Calculated properties

Ta2NbMoP4 [P3m1] | DFT-r2SCAN | volume per atom: 15.5 Å³/atom
InGa3Al2Sb6 [Pmm2] | PET-OMAD-S (machine-learned potential) | volume per atom: 29.7 Å³/atom
SnSiO4 [Cmmm] | DFT-HSE06 | volume per atom: 9.8 Å³/atom
Ti2TaWN4 [I4/mmm] | DFT-r2SCAN | volume per atom: 9.9 Å³/atom
Nb3MoRu2 [Cmmm], under biaxial strain of -0.75% in the (001) plane | DFT-PBEsol | volume per atom: 15.6 Å³/atom
Sr4Sc4In3Ga [I4mm], [110] axis strained uniaxially by -2% | HISS | volume per atom: 31.3 Å³/atom
W2SiGe [P2/m] | DFT-PBEsol | volume per atom: 14.8 Å³/atom
GaAl4P2As3 [I-4m2], [110] axis strained uniaxially by -1.5% | DFT-r2SCAN | volume per atom: 21.8 Å³/atom
LaSc4 [I4/mmm] | DFT-PBEsol | volume per atom: 25.7 Å³/atom
V3WAl2C2 [P3m1] | DFT-PBEsol | volume per atom: 12.1 Å³/atom
Au3SbSe4 [I-42m] | MS-PBEl | volume per atom: 26.8 Å³/atom
Ir2CoNi [C2/m] | DFT-HSE06 | volume per atom: 13.2 Å³/atom